formula	space group	system	method	remark	result
titanium monosilicide	No. 62	0.2 at.% excess Ti	PBEsol + transition-state theory with r2SCAN vibrations	the same calculation in r2SCAN missed its lab check on diffusion in compounds; leaves out a mechanism that could be faster; a lower path may exist	Arrhenius activation energy at 300 °C of the net-transport (not tracer) diffusivity of whole formula units (along b) 1.35 eV; log10 of the net-transport (not tracer) diffusivity of whole formula units in cm²/s at 100 °C (along b) -24.0; log10 of the net-transport (not tracer) diffusivity of whole formula units in cm²/s at 300 °C (along b) -17.5; log10 of the net-transport (not tracer) diffusivity of whole formula units in cm²/s at 400 °C (along b) -15.8
Al3Lu	No. 221	0.2 at.% excess Al	RPBE + transition-state theory with r2SCAN vibrations	the same calculation in r2SCAN missed its lab check on diffusion in compounds; a lower path may exist	Arrhenius activation energy at 300 °C of the net-transport (not tracer) diffusivity of whole formula units 3.08 eV; log10 of the net-transport (not tracer) diffusivity of whole formula units in cm²/s at 100 °C -42.3; log10 of the net-transport (not tracer) diffusivity of whole formula units in cm²/s at 300 °C -27.9; log10 of the net-transport (not tracer) diffusivity of whole formula units in cm²/s at 400 °C -23.9
AlCu	No. 12	stoichiometric crystal, cell with β = 125°	r2SCAN + transition-state theory with r2SCAN vibrations	this method missed its lab check on diffusion in compounds; leaves out a mechanism that could be faster; a lower path may exist	Arrhenius activation energy at 300 °C of the net-transport (not tracer) diffusivity of whole formula units (along c) 2.02 eV; log10 of the net-transport (not tracer) diffusivity of whole formula units in cm²/s at 100 °C (along c) -27.6; log10 of the net-transport (not tracer) diffusivity of whole formula units in cm²/s at 300 °C (along c) -18.1; log10 of the net-transport (not tracer) diffusivity of whole formula units in cm²/s at 400 °C (along c) -15.5; prefactor of the net-transport (not tracer) diffusivity of whole formula units (along c) 0.5 cm²/s; activation volume of the net-transport (not tracer) diffusivity of whole formula units (along c) 0.52 atomic volumes
AlPt	No. 198	0.2 at.% excess Al	RPBE + transition-state theory with r2SCAN vibrations	the same calculation in r2SCAN missed its lab check on diffusion in compounds; a lower path may exist	Arrhenius activation energy at 300 °C of the net-transport (not tracer) diffusivity of whole formula units 2.42 eV; log10 of the net-transport (not tracer) diffusivity of whole formula units in cm²/s at 100 °C -37.5; log10 of the net-transport (not tracer) diffusivity of whole formula units in cm²/s at 300 °C -26.1; log10 of the net-transport (not tracer) diffusivity of whole formula units in cm²/s at 400 °C -22.9
Ru2Si	Pnma	0.2 at.% excess Ru	RPBE + transition-state theory with r2SCAN vibrations	the same calculation in r2SCAN missed its lab check on diffusion in compounds; a lower path may exist	Arrhenius activation energy at 300 °C of the net-transport (not tracer) diffusivity of whole formula units (along a) 4.25 eV; log10 of the net-transport (not tracer) diffusivity of whole formula units in cm²/s at 100 °C (along a) -54.7; log10 of the net-transport (not tracer) diffusivity of whole formula units in cm²/s at 300 °C (along a) -35.4; log10 of the net-transport (not tracer) diffusivity of whole formula units in cm²/s at 400 °C (along a) -29.8
RuSi	Pm-3m	stoichiometric crystal	RPBE + transition-state theory with r2SCAN vibrations	the same calculation in r2SCAN missed its lab check on diffusion in compounds; a lower path may exist	Arrhenius activation energy at 300 °C of the net-transport (not tracer) diffusivity of whole formula units 3.72 eV; log10 of the net-transport (not tracer) diffusivity of whole formula units in cm²/s at 100 °C -48.9; log10 of the net-transport (not tracer) diffusivity of whole formula units in cm²/s at 300 °C -31.4; log10 of the net-transport (not tracer) diffusivity of whole formula units in cm²/s at 400 °C -26.6
Al3Zr	Pm-3m	0.2 at.% excess Zr	RPBE + transition-state theory with r2SCAN vibrations	the same calculation in r2SCAN missed its lab check on diffusion in compounds; a lower path may exist	Arrhenius activation energy at 300 °C of the net-transport (not tracer) diffusivity of whole formula units 1.30 eV; log10 of the net-transport (not tracer) diffusivity of whole formula units in cm²/s at 100 °C -22.5; log10 of the net-transport (not tracer) diffusivity of whole formula units in cm²/s at 300 °C -16.4; log10 of the net-transport (not tracer) diffusivity of whole formula units in cm²/s at 400 °C -14.7
hafnium monosilicide	No. 62	0.2 at.% excess Si	PBEsol + transition-state theory with r2SCAN vibrations	the same calculation in r2SCAN missed its lab check on diffusion in compounds; a lower path may exist	Arrhenius activation energy at 300 °C of the net-transport (not tracer) diffusivity of whole formula units (along b) 4.50 eV; log10 of the net-transport (not tracer) diffusivity of whole formula units in cm²/s at 100 °C (along b) -60.9; log10 of the net-transport (not tracer) diffusivity of whole formula units in cm²/s at 300 °C (along b) -40.6; log10 of the net-transport (not tracer) diffusivity of whole formula units in cm²/s at 400 °C (along b) -34.6